DFT results

Q: What does HSE06 on r2SCAN geometries give for an O atom (bonded to 3 Ga; 2.85 Å from the defect) at an O vacancy holding one H (charge -1; as H on metal; the missing O was bonded to 2 Ga and 1 Zn; nearest metals Ga at 1.3 Å, Ga at 1.7 Å, Zn at 2.1 Å, Ga at 3.0 Å and Ga at 3.5 Å) in amorphous In-Ga-Zn-O (In:Ga:Zn = 1:4:1) (remark: such values missed their lab check; a learned potential made the glass; metals trap two of the electrons, and in HSE06 such forms are almost never as stable as charge +1)?
A: The quadrupole coupling C_Q of ¹⁷O is 6.50 MHz.

Q: What does HSE06 on r2SCAN geometries give for an O atom (bonded to 2 In and 1 Ga; 3.99 Å from the defect) at an O vacancy with one H 4.1 Å away (charge -1; as H on metal; the missing O was bonded to 1 In and 2 Ga; the metals nearest to the vacant site are In at 1.6 Å, In at 1.6 Å, In at 2.9 Å, In at 3.2 Å and Ga at 3.5 Å) in amorphous In-Ga mixed oxide with a molar In-to-Ga ratio of 2:1 (remark: such values missed their lab check; a learned potential made the glass; metals trap two of the electrons, and in HSE06 such forms are almost never as stable as charge +1)?
A: The quadrupole coupling C_Q of ¹⁷O is 5.88 MHz.

Task: estimate the LAK on r2SCAN geometries result for an O atom (bonded to 4 In; 3.67 Å from the defect) at interstitial H (charge +1; as a hydroxyl; nearest metals Ga at 2.3 Å, Zn at 2.5 Å, Ga at 2.7 Å, In at 2.7 Å and Ga at 3.0 Å) in amorphous In-Ga-Zn-O (In:Ga:Zn = 3:2:1) (remark: such values missed their lab check; a learned potential made the glass).
Answer: quadrupole coupling C_Q of ¹⁷O 3.80 MHz

Task: estimate the HSE06 on r2SCAN geometries result for an O atom (bonded to 1 Ga and 2 Zn; 3.19 Å from the defect) at an O vacancy holding one H (charge -1; as H on metal; the missing O was bonded to 2 Ga and 1 Zn; nearest metals Ga at 1.8 Å, Ga at 1.9 Å, Ga at 3.1 Å, Ga at 3.1 Å and Zn at 3.3 Å) in amorphous Ga-Zn oxide (Ga:Zn = 2:1) (remark: such values missed their lab check; a learned potential made the glass; metals trap two of the electrons; the sign means little, as η is near 1).
Answer: quadrupole coupling C_Q of ¹⁷O 4.08 MHz

Task: estimate the r2SCAN result for an O atom (bonded to 4 In; 2.91 Å from the defect) at interstitial H (charge -1; as H on metal; nearest metals In at 1.9 Å, In at 2.7 Å, In at 2.9 Å, In at 3.1 Å and In at 3.2 Å) in In₂O₃ in the amorphous phase (remark: such values missed their lab check; a learned potential made the glass; usually not the lowest form at this charge).
Answer: quadrupole coupling C_Q of ¹⁷O 2.36 MHz and field-gradient asymmetry η 0.42

Q: What does LAK on r2SCAN geometries give for an O atom (bonded to 3 Ga; 2.74 Å from the defect) at interstitial H (charge -1; as a hydroxyl; nearest metals Ga at 2.2 Å, In at 2.6 Å, Ga at 2.8 Å, Ga at 2.8 Å and Ga at 3.1 Å) in amorphous In-Ga mixed oxide with a molar In-to-Ga ratio of 1:5 (remark: such values missed their lab check; a learned potential made the glass; metals trap two of the electrons, and in HSE06 such forms are almost never as stable as charge +1; includes a lasting rearrangement of the glass)?
A: The quadrupole coupling C_Q of ¹⁷O is 5.12 MHz.

Q: What does LAK on r2SCAN geometries give for an O atom (bonded to 1 In and 2 Ga; 3.09 Å from the defect) at an O vacancy holding one H (charge +1; as H on metal; the missing O was bonded to 3 Ga; nearest metals Ga at 1.7 Å, Ga at 2.0 Å, Ga at 2.3 Å, Ga at 3.3 Å and In at 3.5 Å) in amorphous In-Ga oxide (In:Ga = 1:1) (remark: such values missed their lab check; a learned potential made the glass)?
A: The quadrupole coupling C_Q of ¹⁷O is 4.94 MHz.

Q: What does r2SCAN give for an O atom (neighbours Zn at 1.91 Å (which has 3 O), In at 2.11 Å (6 O), Zn at 2.13 Å (4 O), Zn at 2.18 Å (4 O); 2.73 Å from the defect) at an O vacancy (charge +2; the missing O was bonded to 4 Zn; nearest metals Zn at 1.5 Å, Zn at 1.9 Å, Zn at 2.8 Å, Zn at 2.9 Å and Zn at 3.0 Å) in amorphous In-Zn mixed oxide with a molar In-to-Zn ratio of 1:3 (remark: such values missed their lab check; a learned potential made the glass; includes a lasting rearrangement of the glass)?
A: The quadrupole coupling C_Q of ¹⁷O is -1.77 MHz and the field-gradient asymmetry η is 0.81.

Task: estimate the r2SCAN result for an O atom (bonded to 2 In and 1 Ga; 2.52 Å from the defect) at an O vacancy holding two H (charge +2; as one H on metal and a hydroxyl; the missing O was bonded to 4 In; nearest metals In at 2.1 Å, In at 2.5 Å, In at 2.6 Å, In at 3.1 Å and In at 3.7 Å) in amorphous In-Ga-Zn-O (In:Ga:Zn = 3:1:1) (remark: such values missed their lab check; a learned potential made the glass).
Answer: quadrupole coupling C_Q of ¹⁷O 5.46 MHz and field-gradient asymmetry η 0.36

Task: estimate the r2SCAN result for an O atom (bonded to 1 Ga and 2 Zn; 3.42 Å from the defect) at an O vacancy (charge +2; the missing O was bonded to 1 Ga and 2 Zn; nearest metals Ga at 2.3 Å, Zn at 2.4 Å, Zn at 2.9 Å, Ga at 2.9 Å and Ga at 3.1 Å) in amorphous Ga-Zn mixed oxide with a molar Ga-to-Zn ratio of 1:1 (remark: such values missed their lab check; a learned potential made the glass).
Answer: quadrupole coupling C_Q of ¹⁷O 5.07 MHz and field-gradient asymmetry η 0.34

Task: estimate the r2SCAN result for an O atom (bonded to 3 Ga; 2.86 Å from the defect) at interstitial H (charge -1; as H on metal; nearest metals Ga at 1.6 Å, Ga at 2.0 Å, Ga at 3.1 Å, Ga at 3.6 Å and Ga at 3.6 Å) in amorphous Ga2O3 (remark: such values missed their lab check; a learned potential made the glass; usually not the lowest form at this charge).
Answer: quadrupole coupling C_Q of ¹⁷O 5.50 MHz and field-gradient asymmetry η 0.08

Task: estimate the HSE06 on r2SCAN geometries result for an O atom (bonded to 2 In and 1 Ga at 1.84 to 2.09 Å) in amorphous In-Ga oxide (In:Ga = 1:2) (defect-free, quenched sample 3) (remark: such values missed their lab check; a learned potential made the glass).
Answer: quadrupole coupling C_Q of ¹⁷O 5.17 MHz

Task: estimate the HSE06 on r2SCAN geometries result for an O atom (bonded to 2 In and 1 Ga; to 3 In and 1 Ga without the defect; 2.64 Å from the defect) at an O vacancy (charge 0; the missing O was bonded to 3 In and 1 Ga; nearest metals In at 1.7 Å, In at 2.3 Å, Ga at 2.5 Å, Ga at 2.8 Å and In at 2.8 Å) in amorphous In-Ga-Zn-O (In:Ga:Zn = 2:3:1) (remark: such values missed their lab check; a learned potential made the glass).
Answer: quadrupole coupling C_Q of ¹⁷O 4.29 MHz

Task: estimate the LAK on r2SCAN geometries result for an O atom (neighbours Ga at 1.86 Å (which has 4 O), In at 2.11 Å (5 O), In at 2.29 Å (5 O), In at 2.53 Å (6 O); 2.48 Å from the defect) at interstitial H (charge -1; as H on metal; nearest metals Zn at 1.7 Å, In at 1.9 Å, Zn at 2.5 Å, Ga at 2.9 Å and In at 3.2 Å) in amorphous In-Ga-Zn-O (In:Ga:Zn = 5:1:3) (remark: such values missed their lab check; a learned potential made the glass; usually not the lowest form at this charge).
Answer: quadrupole coupling C_Q of ¹⁷O 3.98 MHz and field-gradient asymmetry η 0.82

Task: estimate the HSE06 on r2SCAN geometries result for an O atom (bonded to 4 In; 3.98 Å from the defect) at an O vacancy (charge 0; the missing O was bonded to 1 In and 3 Zn; nearest metals In at 1.9 Å, Zn at 2.0 Å, Zn at 2.3 Å, Zn at 2.4 Å and In at 2.9 Å) in amorphous In-Zn oxide (In:Zn = 1:1) (remark: such values missed their lab check; a learned potential made the glass; it may ionize in a larger cell).
Answer: quadrupole coupling C_Q of ¹⁷O 2.57 MHz

Task: estimate the HSE06 on r2SCAN geometries result for an O atom (of a hydroxyl; neighbours Zn at 1.99 Å (which has 4 O), In at 2.24 Å (4 O), In at 2.44 Å (6 O); H at 0.973 Å; 0.97 Å from the defect) at interstitial H (charge -1; as a hydroxyl; nearest metals Zn at 2.4 Å, In at 2.7 Å, In at 2.8 Å, In at 2.8 Å and Ga at 3.4 Å) in amorphous In-Ga-Zn-O (In:Ga:Zn = 4:2:3) (remark: such values missed their lab check; a learned potential made the glass; it may ionize in a larger cell; metals trap two of the electrons, and in HSE06 such forms are almost never as stable as charge +1; includes a lasting rearrangement of the glass).
Answer: quadrupole coupling C_Q of ¹⁷O -6.25 MHz and field-gradient asymmetry η 0.38

Task: estimate the HSE06 on r2SCAN geometries result for an O atom (bonded to 1 In, 1 Ga and 2 Zn at 2.00 to 2.15 Å) in amorphous In-Ga-Zn-O (In:Ga:Zn = 1:1:4) (quenched structure 6, no defects) (remark: such values missed their lab check; a learned potential made the glass).
Answer: quadrupole coupling C_Q of ¹⁷O 2.36 MHz

Task: estimate the r2SCAN result for an O atom (bonded to 3 Zn at 1.88 to 1.90 Å) in amorphous Ga-Zn oxide (Ga:Zn = 1:5) (defect-free, quenched sample 5) (remark: such values missed their lab check; a learned potential made the glass).
Answer: quadrupole coupling C_Q of ¹⁷O 3.80 MHz and field-gradient asymmetry η 0.57

Q: What does r2SCAN give for an O atom (bonded to 3 In; to 4 In without the defect; 2.35 Å from the defect) at an O vacancy holding two H (charge 0; as two H on metals; the missing O was bonded to 4 In; nearest metals In at 2.1 Å, In at 2.3 Å, In at 2.4 Å, In at 2.8 Å and Zn at 3.7 Å) in amorphous In-Zn mixed oxide with a molar In-to-Zn ratio of 2:1 (remark: such values missed their lab check; a learned potential made the glass)?
A: The quadrupole coupling C_Q of ¹⁷O is 5.34 MHz and the field-gradient asymmetry η is 0.43.

Task: estimate the LAK on r2SCAN geometries result for an O atom (bonded to 1 In, 1 Ga and 2 Zn; 3.21 Å from the defect) at interstitial H (charge -1; as H on metal; nearest metals In at 1.8 Å, In at 2.2 Å, Zn at 2.4 Å, Ga at 3.1 Å and Ga at 3.3 Å) in InGaZnO₄ in the amorphous phase (remark: such values missed their lab check; a learned potential made the glass; usually not the lowest form at this charge; includes a lasting rearrangement of the glass; the sign means little, as η is near 1).
Answer: quadrupole coupling C_Q of ¹⁷O -1.08 MHz

Q: What does HSE06 on r2SCAN geometries give for an O atom (bonded to 2 In and 2 Zn; 3.37 Å from the defect) at an O vacancy holding two H (charge +2; as one H on metal and a hydroxyl; the missing O was bonded to 4 Zn; nearest metals Zn at 1.9 Å, Zn at 2.0 Å, Zn at 2.2 Å, Zn at 2.4 Å and Zn at 2.7 Å) in amorphous In-Zn mixed oxide with a molar In-to-Zn ratio of 1:5 (remark: such values missed their lab check; a learned potential made the glass)?
A: The quadrupole coupling C_Q of ¹⁷O is -2.65 MHz.

Q: What does LAK on r2SCAN geometries give for an O atom (bonded to 1 Ga and 3 Zn; 3.24 Å from the defect) at an O vacancy (charge 0; the missing O was bonded to 2 Ga and 2 Zn; nearest metals Ga at 1.5 Å, Zn at 1.5 Å, Ga at 1.9 Å, Zn at 2.9 Å and Ga at 3.5 Å) in amorphous Ga-Zn mixed oxide with a molar Ga-to-Zn ratio of 1:2 (remark: such values missed their lab check; a learned potential made the glass)?
A: The quadrupole coupling C_Q of ¹⁷O is 2.62 MHz.

Task: estimate the LAK on r2SCAN geometries result for an O atom (bonded to 2 In and 2 Ga; 3.88 Å from the defect) at two interstitial H from a split H2 (charge 0; as one H on metal and a hydroxyl; the metals nearest to either H are In at 1.9 Å, In at 2.4 Å, Ga at 2.4 Å, In at 2.5 Å and In at 2.9 Å) in amorphous In-Ga mixed oxide with a molar In-to-Ga ratio of 3:1 (remark: such values missed their lab check; a learned potential made the glass).
Answer: quadrupole coupling C_Q of ¹⁷O 2.56 MHz

Q: What does HSE06 on r2SCAN geometries give for an O atom (bonded to 1 In, 2 Ga and 1 Zn at 1.88 to 2.27 Å) in amorphous In-Ga-Zn-O (In:Ga:Zn = 2:1:2) (quenched structure 7, no defects) (remark: such values missed their lab check; a learned potential made the glass; the sign means little, as η is near 1)?
A: The quadrupole coupling C_Q of ¹⁷O is 2.05 MHz.